We ran DFT-HSE06 on hydrogen on the phosphorus site in zinc-blende boron phosphide (space group F-43m, #216) (charge q = 0, with off-site relaxation of H) (remark: from a small supercell, whose images affect the defect strongly) and found that its shortest H–B distance among the neighbors of H and of its initial site is 1.18 Å, its H–B bond-stretching force constant (closest B atom among the neighbours of H and of its original site) is 22.8 eV/Å², its d(H–P) for the 3 closest P neighboring H or its starting site is 2.53 Å, its H–P bond-stretching force constant k (3 closest P among the neighbours of H and of its original site) is 1.3 eV/Å², its interatomic distance from H to each of its 2nd to 4th nearest B among the neighbours of H and of its original site is 2.55 Å and its H–B stretching force constant for the 2nd to 4th nearest B among the neighbors of H and of its initial site is 0.5 eV/Å². We ran DFT-r2SCAN on hydrogen on the arsenic site in cubic boron arsenide (-1 charge state, spin 1/2, H relaxed off-center) and found that its shortest H–B distance among the neighbors of H and of its initial site is 1.19 Å, its H–B bond-stretching force constant (closest B atom among the neighbours of H and of its original site) is 21.3 eV/Å², its shortest H–As distance among the neighbors of H and of its initial site is 2.67 Å, its H–As bond-stretching force constant (closest As atom among the neighbours of H and of its original site) is 1.1 eV/Å², its H–B distance for the 2nd to 3rd nearest B atoms among the neighbors of H and of its initial site is 2.68 Å and its longitudinal force constant between H and each of the 2nd to 3rd nearest B atoms neighboring it or its starting site is 0.1 eV/Å².